According to r2SCAN, In5Ni2Zr in #139 has a formation energy of -0.23 eV/atom.
At the r2SCAN level, AgMg3Sr4 in #123 shows a formation energy of -0.09 eV/atom.
At the r2SCAN level, Br4F2NbRb2 in #12 shows a formation energy of -2.19 eV/atom.
At the r2SCAN level, Nb4Ta5 in #69 shows a formation energy of 0.00 eV/atom.
According to PET-OMat-S (machine-learned potential), Ge3La3Se5Y5 in #8 has a formation energy of -1.55 eV/atom.
According to MS0, LiS2Y in #141 has a formation energy of -2.04 eV/atom.
At the r2SCAN+SOC level, Ba2Ca3Ag2 in C2/m shows a formation energy of -0.16 eV/atom.
According to r2SCAN, CrGaIrRu in #216 (remark: not the ground state) has a formation energy of -0.38 eV/atom.
According to SevenNet-0 (machine-learned potential), Ag3InLa3 in #2 has a formation energy of -0.32 eV/atom.
According to r2SCAN, Co3PdNi2 in P4/mmm has a formation energy of 0.03 eV/atom.
According to TM, SSe2Te3Zn6 in #156 (remark: doubtful: it includes the strain energy of another functional's geometry) has a formation energy of -0.46 eV/atom.
According to r2SCAN+D3(BJ), BaIr2Sn2 in #70 has a formation energy of -0.44 eV/atom.
At the MS-PBEl level, HfPd6Ti2Zr3 in #65 shows a formation energy of -0.66 eV/atom.
According to r2SCAN+D3(BJ), a sheet of Hf2SeTe3 in #6 (number of layers: 1) has a formation energy of -1.03 eV/atom.
According to LDA, BaCaO6ScTa in #216 has a formation energy of -3.50 eV/atom.
At the LDA level, Cl6NaRb2Rh in #164 (remark: doubtful: it includes the strain energy of another functional's geometry) shows a formation energy of -1.61 eV/atom.
At the PBEsol level, Ba4BrHN2 in #166 shows a formation energy of -0.96 eV/atom.
According to rev-vdW-DF2, AlPd2SrZn in #119 (remark: doubtful: it includes the strain energy of another functional's geometry) has a formation energy of -0.61 eV/atom.
According to LDA, Ag4Ba3Sn2 in #12 (remark: doubtful: it includes the strain energy of another functional's geometry) has a formation energy of -0.39 eV/atom.
According to MACE-MPA-0 (machine-learned potential), Ag2AuPt in #187 has a formation energy of -0.03 eV/atom.
According to MACE-MPA-0 (machine-learned potential), Bi2SO6 in C2/c has a formation energy of -1.57 eV/atom.
At the MACE-MPA-0 (machine-learned potential) level, MoNTa in #160 shows a formation energy of -0.54 eV/atom.
At the r2SCAN+rVV10 level, CCa2GaNi2 in #71 shows a formation energy of -0.37 eV/atom.
According to r2SCAN, Al5Co4Ir in #123 has a formation energy of -0.64 eV/atom.
According to HSE06, CsLaTe2 in #166 has a formation energy of -1.72 eV/atom.
According to WC, Cd3HgMg4S2Se6 in #8 (remark: doubtful: it includes the strain energy of another functional's geometry) has a formation energy of -0.90 eV/atom.
At the PBEsol level, GeHfS in #129 shows a formation energy of -1.17 eV/atom.
According to LDA, Al2Ga3N2PSb2 in #8 (remark: doubtful: it includes the strain energy of another functional's geometry) has a formation energy of -0.35 eV/atom.
According to PBEsol, BiO6Sr3 in #148 has a formation energy of -2.05 eV/atom.
According to PBEsol, Cu2Mg3PtY3 in #189 has a formation energy of -0.42 eV/atom.
According to r2SCAN+rVV10, CoGeNi in #26 (remark: doubtful: it includes the strain energy of another functional's geometry) has a formation energy of -0.12 eV/atom.
According to rev-vdW-DF2, Bi2S2Se in #71 (remark: doubtful: it includes the strain energy of another functional's geometry) has a formation energy of -0.37 eV/atom.